Computed values

## SnSi2Ge3 (P3m1), In substituting for Sn (site 1 of 2), 1 in 8
DFT-PBEsol results
theoretical energy separation between the highest filled and lowest empty states: 0.000 eV

## LaIn2N3 (P-3m1, no. 164), neutral indium-on-lanthanum antisite defect (In_La), supercell size: 24 atoms
HSEsol results
remark: doubtful: the step to a band edge, which was taken from another method's bands, may not hold here
theoretical energy separation between the highest filled and lowest empty states: 0.057 eV

## BaB6 (R-3m, no. 166), +3% biaxial strain in the (111) plane
DFT-PBEsol results
theoretical energy separation between the highest filled and lowest empty states: 0.000 eV

## Ge5Si3 (P3m1), neutral Ge vacancy (site 5 of 5), 32-atom cell
DFT (LDA) results
theoretical energy separation between the highest filled and lowest empty states: 0.000 eV